First-principles data

With r²SCAN, we obtain for C on As's site next to O on As's site in zinc-blende AlAs [F-43m] (charge 0, atom: O with 3 Al at 1.92 to 1.93 Å, part of the defect) a Bader charge of O (ground state) of -1.73 e.

With r²SCAN, we obtain for a vanadium substitutional on Si in disilicon dinitride oxide [No. 36] (net charge +1 e) a Bader charge of O (one atom 3.3 Å from the defect's centre) of -1.64 e and a Bader charge of N (one atom 3.5 Å from the defect's centre) of -2.30 e.

With r²SCAN, we obtain for Ti on La's site in hexagonal La2O3 [P-3m1] (charge -1, atom: O with 1 Ti at 1.99 Å and 5 La at 2.67 to 3.13 Å, 2.0 Å from the defect) (remark: the ground state's spin is unsure) a Bader charge of O (ground state) of -1.40 e and a change in the Bader charge of O (from the perfect crystal) of 0.04 e.

Calculations on an O atom (bonded to C and Sn) of intact adsorbed Sn(OMe)4 on clean (111) surface of copper (areal coverage of 1.14 per square nanometer) with r2SCAN on r2SCAN+rVV10 geometries (remark: partly dissociated, with a bond stretched by over 18%) yield a Bader charge of O (ground state) of -1.17 e.